First-principles data

formula; system; functional; energy of mixing from Pt2SSe3 and Sn2SSe3 as such sheets [meV/atom]
Sn3PtS2Se6; sheet; PBEsol; -13.2